Calculated properties

## Sr4Te3 (R-3m)
DFT-r2SCAN results
bulk modulus: 27 GPa

## Na3Sr2TaO6 (Fddd)
DFT-r2SCAN results
bulk modulus: 76 GPa

## GaTiRh2 (C2/m, monoclinic)
DFT-PBEsol results
bulk modulus: 217 GPa

## TcIn23Sc7MgS48 (R3, rhombohedral)
DFT-r2SCAN results
bulk modulus: 84 GPa

## La2NiSi (Amm2)
DFT-r2SCAN results
bulk modulus: 62 GPa

## Ni6IrAl6Si2 (R3m)
DFT-r2SCAN results
bulk modulus: 178 GPa

## Sc2CaSiS2 (Cmcm, orthorhombic)
DFT-r2SCAN results
bulk modulus: 84 GPa

## IrIn2O6 (P42/mnm, tetragonal)
DFT-r2SCAN results
bulk modulus: 187 GPa

## CaAl2S4 (Fddd)
DFT-r2SCAN results
bulk modulus: 48 GPa

## Sc2NiGe6 (Cmce)
DFT-r2SCAN results
bulk modulus: 103 GPa

## Pb2SrS3 (C2/m, monoclinic)
r2SCAN+rVV10 results
bulk modulus: 59 GPa

## Nb10NiSi5 (I422)
DFT-r2SCAN results
bulk modulus: 201 GPa

## KSr2VO5 (I4/mcm)
DFT-PBEsol results
bulk modulus: 65 GPa

## GaCo2Sb (C2/m, monoclinic)
DFT-r2SCAN results
bulk modulus: 147 GPa

## MgBeI4 (I222)
r2SCAN+rVV10 results
bulk modulus: 9 GPa

## Ba7CaO8 (Fm-3m)
DFT-r2SCAN results
bulk modulus: 78 GPa

## Ta3Cu6La3Ba6O25 (Cmmm, orthorhombic)
DFT-r2SCAN results
bulk modulus: 146 GPa

## Fe5Mn3VMg6H30 (P1, triclinic)
DFT-r2SCAN results
bulk modulus: 76 GPa

## W2HgSe2S2 (R-3m, rhombohedral)
DFT-r2SCAN results
bulk modulus: 38 GPa

## NiCsO2 (I-42d, tetragonal)
r2SCAN+U results
bulk modulus: 69 GPa

## LiNbO3-type lead nickelate
r2SCAN+U results
bulk modulus: 151 GPa

## Co2MnTa (Fm-3m, cubic)
DFT-r2SCAN results
bulk modulus: 203 GPa

## Hg8Cu16Si7PoTe32 (P-42m, tetragonal)
DFT-r2SCAN results
bulk modulus: 52 GPa

## SrSiF (R-3m, rhombohedral)
r2SCAN+rVV10 results
bulk modulus: 67 GPa

## Ga3Fe4Ag5Se12 (C2, monoclinic)
DFT-r2SCAN results
bulk modulus: 58 GPa

## Cd2Ba2As2S (R-3m, rhombohedral)
r2SCAN+rVV10 results
bulk modulus: 51 GPa

## Lu4C3 (I-43d, cubic)
r2SCAN+rVV10 results
bulk modulus: 105 GPa

## Mo2AlCuO8 (P-1, triclinic)
DFT-r2SCAN results
bulk modulus: 7 GPa

## Rh2MoO6 (P42/mnm)
r2SCAN+U results
bulk modulus: 261 GPa

## HgV2O6 (C2/m)
r2SCAN+D4 results
bulk modulus: 69 GPa

## Y2Pd (I4/mmm)
DFT-r2SCAN results
bulk modulus: 66 GPa

## Bi2Mg5NiO9 (Aem2)
r2SCAN+U results
bulk modulus: 106 GPa